a 6-atom Au cluster on α-cristobalite SiO2(101) with 4.9 F per nm², unreacted with the surface | HSE06+D3(BJ)//r2SCAN+rVV10 (remark: the same calculation in r2SCAN+rVV10 missed its lab check; the flat form isn't level) | energy of the heaped or upright form less the flat-lying form 0.06 eV
Ta_3 cluster on graphene, no reaction with the surface | rev-vdW-DF2 (remark: the same calculation in r2SCAN+rVV10 missed its lab check) | energy of the heaped or upright form less the flat-lying form 1.20 eV
4-atom W nanocluster on ML h-BN, no reaction with the surface | HSE06+D3(BJ)//r2SCAN+rVV10 (remark: the same calculation in r2SCAN+rVV10 missed its lab check; the flat form isn't level) | energy of the heaped or upright form less the flat-lying form 0.13 eV
6-atom aluminum cluster adsorbed on θ-TaN(0001) whose next N sites are all filled by NH, no reaction with the surface | r2SCAN+rVV10 (remark: this method missed its lab check; a lower flat form between the capping groups may have been missed; the program warned about an electronic state; the slab's magnetism may be an artefact; the flat form may be barely stable, or a saddle; an idealized termination) | energy of the heaped or upright form less the flat-lying form -7.27 eV